DFT results

formula  symmetry  system  method  result
Ba₃W₂O₉ (barium tungsten oxide)  R3̄c  Vac_W⁰ center  r2SCAN  net magnetic moment of the vacancy supercell relative to the pristine supercell 0.00 μ_B
Sr₂IrNbO₆ (strontium iridium niobium oxide)  C2/m  -  r2SCAN  Wulff shape elongation 1.06; degree of flatness of the equilibrium particle shape 1.06; area fraction of the dominant facet family in the Wulff shape 21 %; weighted surface energy of the Wulff shape 1.49 J m-2; E_f of a 5 nm nanoparticle -2.470 eV atom⁻¹; particle sphericity from the Wulff construction 0.96
ZrTa2C2  Immm  (103) surface  r2SCAN  vacuum work function 3.87 eV
SnLi₂SiS₄  I4̄2m  -  the study of doping limits (r2SCAN+rVV10, against HSE06's band edges)  n-type Fermi-level limit below EC 1.15 eV